Computed values

We ran rev-vdW-DF2 on Ni_Ir in IrAl(110) (Al/Ir-terminated, site depth 4.4 Å) (remark: this method missed its lab check on pure metals) and found that its substitutional formation energy referenced to ferromagnetic solid Ni and to solid Ir is 0.75 eV.
When a single Mg_Al defect 5.3 Å beneath the Al-terminated Al3Ta(110) surface is calculated with RPBE on rescaled rev-vdW-DF2 geometries (remark: the same calculation in rev-vdW-DF2 missed its lab check on pure metals), the substitutional energy of Mg at the Al site (μ_Mg and μ_Al from the pure solids) is 0.97 eV.
When gallium incorporated at one aluminum lattice site in the surface plane of Al-terminated gamma-phase TiAl(110) (indexing convention: 4 atoms per unit cell) is calculated with BEEF-vdW on rescaled rev-vdW-DF2 geometries (remark: the same calculation in rev-vdW-DF2 missed its lab check on pure metals), the substitution energy E_sub with GaH3 gas minus 3/2 H2 as the Ga reservoir and solid Al as the Al reservoir is -1.65 eV and the E_segr from a like site at 5.5 Å depth to this site (negative if exothermic) is -0.22 eV.
We ran RPBE on rescaled rev-vdW-DF2 geometries on Br_Ta defect at a depth of 3.3 Å in N-terminated ε-TaN(10-11) (remark: the same calculation in rev-vdW-DF2 missed its lab check on pure metals) and found that its incorporation energy of Br in place of Ta (Br supplied by gaseous HBr minus ½ H2, displaced atom going to crystalline Ta) is 7.20 eV.
We ran rev-vdW-DF2 on O in place of one Si atom in the top plane of the Si-terminated hexagonal MoSi2(10-11) surface (O relaxes off the site) (remark: this method missed its lab check on pure metals; metastable, as the impurity lies lower away from the site) and found that its substitution energy ΔE_sub (O reservoir: H2O gas minus H2, Si reservoir: solid Si) is 0.36 eV and its E_segr from a like site at 4.5 Å depth to this site (negative if exothermic) is -2.56 eV.
When a single As dopant replacing a host atom 4.3 Å under the Rh(111) surface is calculated with r²SCAN+rVV10 on rescaled rev-vdW-DF2 geometries (remark: the same calculation in rev-vdW-DF2 missed its lab check on pure metals; the slab may have a lower magnetic state), the substitution energy E_sub with AsH3 gas minus 3/2 H2 as the As reservoir and solid Rh as the Rh reservoir is -0.66 eV.
We ran RPBE on rescaled rev-vdW-DF2 geometries on nitrogen replacing one aluminum atom in the outermost layer of the (111) surface of Al3Sc terminated by aluminum and scandium (N moves off-site on relaxation) (remark: the same calculation in rev-vdW-DF2 missed its lab check on pure metals) and found that its substitution energy E_sub with NH3 gas minus 3/2 H2 as the N reservoir and solid Al as the Al reservoir is 0.83 eV and its E_segr from a like site at 4.9 Å depth to this site (negative if exothermic) is -0.47 eV.
When Br in place of one Ta atom 4.2 Å below the Si-terminated TaSi2(10-12) surface (Br relaxes off the site) is calculated with RPBE on rescaled rev-vdW-DF2 geometries (remark: the same calculation in rev-vdW-DF2 missed its lab check on pure metals; a host atom moved far off its site), the incorporation energy of Br in place of Ta (Br supplied by gaseous HBr minus ½ H2, displaced atom going to crystalline Ta) is 6.34 eV.